Calculated properties

Q: What does ωB97X-D3(BJ) give for the reactant complex of the gas-phase reaction Si(CH3)2(N(CH3)2)2 + Si(OH)(OSiH3)3 → Si(CH3)2(N(CH3)2)(OSi(OSiH3)3) + HN(CH3)2 (singlet; second reactant: a molecular model of a lone silanol; surface modeled: silica)?
A: The relative entropy at 298 K and 1 bar (vs. separated reactants) is -206.1 J/(mol K) and the q_Hirshfeld (first reactant fragment) is 0.17 e.

Q: What does ωB97X-D3(BJ) give for the reactant complex of the gas-phase abstraction WH2Cp2 + CH3 → WHCp2 + CH4 (doublet)?
A: The relative entropy at 298 K and 1 bar (vs. separated reactants) is -96.4 J/(mol K), the q_Hirshfeld (first reactant fragment) is 0.01 e and the excess of spin-up over spin-down electrons on the first reactant's atoms is 0.01.

Task: estimate the ωB97X-D3(BJ) result for the reactant complex of the gas-phase reaction Al(CH3CH(CH3)O)(CH3)2 + cyclo[OSiH2OSiH2] → Al(OSiH2OSiH2CH3)(CH3CH(CH3)O)(CH3) (singlet; second reactant: a molecular model of a siloxane ring of two Si; surface modeled: silica).
Answer: relative entropy at 298 K and 1 bar (vs. separated reactants) -181.2 J/(mol K) and q_Hirshfeld (first reactant fragment) -0.21 e

Task: estimate the ωB97X-D3(BJ) result for the gas-phase NbCl₅ + AlH(CH₃)₂ ligand-exchange product complex before dissociation into NbHCl₄ and Al(CH₃)₂Cl (singlet).
Answer: relative entropy at 298 K and 1 bar (vs. separated reactants) -165.3 J/(mol K), internuclear distance R(Cl–Al) of the additional bond between the two reactant fragments 2.30 Å, Mayer bond order (MBO) of the additional Cl–Al bond linking the reactants 0.59 and q_Hirshfeld (first reactant fragment) 0.04 e

Task: estimate the ωB97X-D3(BJ) result for the product complex of the gas-phase ligand exchange Pt(acac)2 + BH3 → PtH(acac) + BH2OC(CH3)(CHC(CH3)(O)) (singlet; acac: acetylacetonate).
Answer: relative entropy at 298 K and 1 bar (vs. separated reactants) -128.8 J/(mol K), internuclear distance R(Pt–B) of the additional bond between the two reactant fragments 2.50 Å, Mayer bond order (MBO) of the additional Pt–B bond linking the reactants 0.33, internuclear distance R(Pt–H) of the additional bond between the two reactant fragments 1.67 Å, Mayer bond order (MBO) of the additional Pt–H bond linking the reactants 0.40 and q_Hirshfeld (first reactant fragment) 0.10 e

Q: What does ωB97X-D3(BJ) give for the reactant complex of the gas-phase reaction Ru(C2H5)Cp(CO)2 + SiCl(OSiH3)3 → RuCpCl(CO)2 + Si(OSiH3)3(CH2CH3) (singlet; second reactant: a molecular model of a chloride; surface modeled: silica)?
A: The relative entropy at 298 K and 1 bar (vs. separated reactants) is -208.3 J/(mol K) and the q_Hirshfeld (first reactant fragment) is 0.01 e.

Task: estimate the ωB97X-D3(BJ) result for the pre-reaction complex of the gas-phase insertion RhCl(PF₃)₂ + SiH₂ → Rh(SiH₂Cl)(PF₃)₂ (singlet).
Answer: relative entropy at 298 K and 1 bar (vs. separated reactants) -157.3 J/(mol K), internuclear distance R(Rh–H) of the additional bond between the two reactant fragments 1.72 Å, Mayer bond order (MBO) of the additional Rh–H bond linking the reactants 0.41 and q_Hirshfeld (first reactant fragment) 0.08 e

Q: What does ωB97X-D3(BJ) give for the reactant complex of the gas-phase reaction HfCpCl3 + Si(OH)(CH3)(OSiH3)2 → Hf(OSi(CH3)(OSiH3)2)CpCl2 + HCl (singlet; second reactant: a molecular model of a silanol beside a methyl; surface modeled: a low-k organosilicate)?
A: The relative entropy at 298 K and 1 bar (vs. separated reactants) is -228.5 J/(mol K) and the q_Hirshfeld (first reactant fragment) is -0.07 e.

Task: estimate the ωB97X-D3(BJ) result for the reactant complex of the gas-phase oxidative addition Rh(acac) + SiH2Cl2 → RhH(SiHCl2)(acac) (triplet; acac: acetylacetonate) (remark: a ground state's spin is unsure).
Answer: relative entropy at 298 K and 1 bar (vs. separated reactants) -167.3 J/(mol K)

Task: estimate the ωB97X-D3(BJ) result for the reactant complex (RC) for WCl₅ + HN(CH₃)₂ → W(N(CH₃)₂)Cl₄ + HCl (protolysis, gas phase) (doublet).
Answer: relative entropy at 298 K and 1 bar (vs. separated reactants) -173.3 J/(mol K), q_Hirshfeld (first reactant fragment) -0.24 e and excess of spin-up over spin-down electrons on the first reactant's atoms 0.98

Task: estimate the ωB97X-D3(BJ) result for the reactant complex of the gas-phase reaction Al(CH3CH(CH3)O)(CH3)2 + Si(NH2)(OSiH3)3 → Al(NHSi(OSiH3)3)(CH3CH(CH3)O)(CH3) + CH4 (singlet; second reactant: a molecular model of an amino group on oxide; surface modeled: silicon oxynitride).
Answer: relative entropy at 298 K and 1 bar (vs. separated reactants) -260.0 J/(mol K) and q_Hirshfeld (first reactant fragment) -0.20 e

Q: What does ωB97X-D3(BJ) give for the product complex of the gas-phase ligand exchange Ta((CH3)3CN)(N(CH3)2)3 + AlH3 → TaH((CH3)3CN)(N(CH3)2)2 + AlH2(N(CH3)2) (singlet)?
A: The relative entropy at 298 K and 1 bar (vs. separated reactants) is -184.2 J/(mol K), the internuclear distance R(Ta–Al) of the additional bond between the two reactant fragments is 2.89 Å, the Mayer bond order (MBO) of the additional Ta–Al bond linking the reactants is 0.13, the internuclear distance R(N–Al) of the additional bond between the two reactant fragments is 1.91 Å, the Mayer bond order (MBO) of the additional N–Al bond linking the reactants is 0.72 and the q_Hirshfeld (first reactant fragment) is 0.23 e.